Computed values

Task: estimate the HSE06 result for Si_P in GaP (total magnetization (μB): 1 for q = 0, 0 for q = -1).
Answer: mass-weighted displacement ΔQ between the charge states (0/-1) 1.30 amu^½ Å and largest displacement of an atom between the charge states (0/-1) 0.07 Å

Task: estimate the HSE06 result for O interstitial near the interface of SiO2 and Si0.5Ge0.5(001) strained to Si (0.8 Å into the Si0.5Ge0.5 from interface 2, 2 Si neighbours at charge 0, 2 Si at charge -2) (remark: one site in one model; one charge is only metastable; the defect moves or rebonds away from this site; not converged with the cell's size; its depth differs with its charge; this method missed its lab check; includes rebonding).
Answer: mass-weighted displacement ΔQ between the charge states (0/-2) 14.4 amu^½ Å

Task: estimate the HSE06 result for a Tc substitutional on Zn in zinc oxide ZnO (M_tot = 3 μ_B at q = +2, M_tot = 4 μ_B at q = +1, metastable state at q = +2).
Answer: mass-weighted displacement ΔQ between the charge states (+2/+1) 2.71 amu^½ Å and largest displacement of an atom between the charge states (+2/+1) 0.23 Å

Task: estimate the HISS result for the Si_i–B_Si complex in Si (total magnetization (μB): 0 for q = +1, 1 for q = 0) (remark: one charge is never the lowest (negative U)).
Answer: mass-weighted displacement ΔQ between the charge states (+1/0) 4.71 amu^½ Å and largest displacement of an atom between the charge states (+1/0) 0.58 Å

Task: estimate the DD-r2SCAN result for C_Al in AlN (total magnetization (μB): 1 for q = 0, 0 for q = -1).
Answer: mass-weighted displacement ΔQ between the charge states (0/-1) 1.90 amu^½ Å and largest displacement of an atom between the charge states (0/-1) 0.36 Å

Q: What does HSE06 give for Hf on Si's site near the interface of pseudomorphic Si0.75Ge0.25 on Si(001) (2.1 Å into the Si0.75Ge0.25 from interface 1, at a site bonded to 4 Si) (remark: one site in one model; one charge is only metastable; includes a wider rearrangement of the stack; includes rebonding)?
A: The mass-weighted displacement ΔQ between the charge states (+2/0) is 22.1 amu^½ Å.

Q: What does HSE06 give for As_Ga in CuAu-type In0.5Ga0.5As (total magnetization (μB): 1 for q = +1, 0 for q = 0)?
A: The mass-weighted displacement ΔQ between the charge states (+1/0) is 2.16 amu^½ Å and the largest displacement of an atom between the charge states (+1/0) is 0.09 Å.

Task: estimate the HSE06 result for O interstitial near the interface of SiO2 and Si0.75Ge0.25(001) strained to Si (0.1 Å into the Si0.75Ge0.25 from interface 1, 2 Si neighbours at charge 0, 2 Si at charge -2) (remark: one site in one model; a metastable level; its rebonding leaves an atom further out short of a bond; this method missed its lab check).
Answer: mass-weighted displacement ΔQ between the charge states (-1/-2) 2.6 amu^½ Å